monoclinic Al₂As₃In (Cc), Mn_In by r2SCAN+rVV10 with HSE06 band edges -> unpaired-spin count for q = 0 4, unpaired-spin count for q = -1 5